formula	symmetry	system	functional	result
BBeTa$_{4}$	P4/nbm	-	r²SCAN	formation enthalpy -0.4 eV/atom
hexagonal β-copper thiocyanate	-	-	r²SCAN	formation enthalpy 0.1 eV/atom
LaPt$_{3}$	Pm$\bar{3}$m	-	r²SCAN	net magnetization 0.0 μ_B/atom
AsCaCs	P4/nmm	-	HSE	calculated minimum direct band gap 2.41 eV
Be$_{2}$Mn	P6$_{3}$/mmc	no spin	r²SCAN	formation enthalpy -0.1 eV/atom
Cl$_{6}$PdTl$_{2}$	Fm$\bar{3}$m	-	DD-r2SCANH with spin-orbit coupling	calculated band gap 2.3 eV
As$_{4}$Cd$_{2}$GeSn	I$\bar{4}$	-	r2SCAN+rVV10	net magnetization 0.0 μ_B/atom
RbVCl6	F-43m	-	r²SCAN	formation enthalpy -1.5 eV/atom